BLYP predicts that NbW2Mo8 [C2/m] has a N(E) within ~0.4 eV of EF of 0.610 states/eV per atom.
DFT (PBEsol) predicts that the (010) facet of Ta3NbV [C2/m] (9.1 Å film) has a surface formation energy of 2.52 J m-2.
DFT (PBEsol) predicts that the (100) surface of LaZr2Ir2 [I4/mmm] (6.8 Å film) has a surface formation energy of 1.75 J m-2.
DFT (PBEsol) gives the (100) facet of Pt2CuGa [I4/mmm] (9.9 Å film) a surface formation energy of 1.92 J m-2.
DFT (r2SCAN) predicts that HfTi4N5 [I4/mmm] has an enthalpy of formation of -1.92 eV atom⁻¹.
MS-B86bl gives Ba3SnCl2 [Immm] (remark: doubtful: it includes the strain energy of another functional's geometry) an enthalpy of formation of -1.54 eV atom⁻¹.
DFT (r2SCAN) gives the neutral Va_F defect in ZnNbF6 [P312] (24-atom cell) a mean outward NN displacement Δr around the defect of -0.593 Å and a largest displacement magnitude among host-lattice atoms of 1.112 Å.
DFT (r2SCAN) gives the (101) facet of NiCu2Al3 [P4/mmm] (11.2 Å film) a N(E) within ~0.2 eV of EF of 0.325 states/eV per atom.
DFT (r2SCAN) predicts that the (11-20) surface of In2Al2AsSb3 [P3m1] (11.0 Å film) has a ⟨dNN⟩ of 2.623 Å, an extent of the slab's atomic coordinates along the surface normal of 9.747 Å and a shortest interatomic distance d_min of 2.394 Å.
SevenNet-0 (machine-learned potential) gives Pt3Cu2 [P-3m1] a bulk elastic modulus of 201 GPa.
SevenNet-0 (machine-learned potential) gives SrCa5SSe3Te2 [Cm] a bulk elastic modulus of 43 GPa.
DFT (r2SCAN) gives the F_O defect (site 2 of 6) in MgScTaO5 [Amm2] (1 in 30) a net spin magnetisation per cell of 1 μ_B and a maximum local spin moment of 0.204 μ_B.